compound & symmetry & case & method & result \\
\hline
WC-type molybdenum mononitride & - & - & OFR2 & average DOS within approximately ±0.4 eV of the Fermi level 0.557 states/eV per atom \\
TiMnAu4 & Cmmm & - & HSE & average DOS within approximately ±0.4 eV of the Fermi level 0.286 states/eV per atom; electron spin polarization in an energy window around E$_F$ 12.93 %; maximum spin magnetic moment on a single atom 4.513 Bohr magnetons; mixing enthalpy with respect to I4/mmm MnAu$_2$ and I4/mmm TiAu$_2$ -10.14 meV atom⁻¹ \\
trigonal Zr$_2$W$_2$S$_7$Se & P3m1 & - & TM & average DOS within approximately ±0.4 eV of the Fermi level 0.269 states/eV per atom \\
monoclinic Al$_2$AgCuTa$_2$ & C2/m & - & vdW-DF3-opt2 & average DOS within approximately ±0.4 eV of the Fermi level 0.577 states/eV per atom \\
WHfSe3Te & P3m1 & on the lattice of WTiSe3Te & M06-SX & average DOS within approximately ±0.4 eV of the Fermi level 0.237 states/eV per atom \\
orthorhombic TiRu$_2$HfO$_8$ & Cmmm & - & GGA-PBEsol & average DOS within approximately ±0.4 eV of the Fermi level 0.572 states/eV per atom; G$_H$ 87.96 GPa; modulus of elasticity (Hill average) 235.3 GPa; Voigt-Reuss-Hill Poisson ratio ν$_{VRH}$ 0.337; longitudinal acoustic velocity (polycrystalline average) 7.129 km s⁻¹; transverse acoustic velocity v$_T$ in polycrystalline form 3.531 km s⁻¹ \\
cubic AuPdNb$_6$ & Pm$\bar{3}$ & - & SCAN & average DOS within approximately ±0.4 eV of the Fermi level 1.084 states/eV per atom \\
orthorhombic Ru$_3$VO$_8$ & Immm & - & HSE12s+SOC & average DOS within approximately ±0.4 eV of the Fermi level 0.207 states/eV per atom \\
hexagonal vanadium diboride & - & - & r²SCAN+SOC & average DOS within approximately ±0.4 eV of the Fermi level 0.370 states/eV per atom \\
rhombohedral Al$_5$Nb & R$\bar{3}$c & - & DFT-LDA & average DOS within approximately ±0.4 eV of the Fermi level 0.315 states/eV per atom \\
orthorhombic Pt$_4$Sc$_2$YLaMg$_2$ & C222 & - & r²SCAN+SOC & average DOS within approximately ±0.4 eV of the Fermi level 0.630 states/eV per atom; mixing enthalpy with respect to I$\bar{4}$m2 MgLaScPt$_2$ and I$\bar{4}$m2 MgYScPt$_2$ -0.092 meV atom⁻¹ \\
tetragonal Ga$_4$MoV$_3$Hf$_4$ & I$\bar{4}$2m & - & GGA-PBEsol & average DOS within approximately ±0.4 eV of the Fermi level 0.759 states/eV per atom; G$_H$ 60.03 GPa; modulus of elasticity (Hill average) 159.8 GPa; maximum phonon frequency at Γ (simulation cell) 283.1 cm-1; mixing enthalpy with respect to P4/nmm HfVGa and P4/nmm HfMoGa -13.57 meV atom⁻¹; Voigt-Reuss-Hill Poisson ratio ν$_{VRH}$ 0.331 \\
trigonal W$_2$TaN$_3$ & P31m & - & r²SCAN+SOC & average DOS within approximately ±0.4 eV of the Fermi level 0.491 states/eV per atom \\
orthorhombic Nb$_6$CN$_5$ & Amm2 & - & r²SCAN & average DOS within approximately ±0.4 eV of the Fermi level 0.123 states/eV per atom \\
tetragonal AgCoHf$_4$ & P4/mmm & - & DFT-LDA & average DOS within approximately ±0.4 eV of the Fermi level 0.774 states/eV per atom; electron spin polarization in an energy window around E$_F$ -2.66 %; maximum spin magnetic moment on a single atom 0.211 Bohr magnetons \\
AlSi5Mo2Ru4 & I4/mmm & - & HSE & average DOS within approximately ±0.4 eV of the Fermi level 0.420 states/eV per atom \\